First-principles data

Formula & Symmetry & Method & Remark & Energy relative to the composition-weighted average of SrAu₂SnSe₄ and SrAu₂SnS₄ in their I222 forms [meV atom⁻¹] \\
\hline
SrAu2SnSe3S & P1 & r2SCAN & doubtful: the cell and its end members may not have kept one structure & -0.622 \\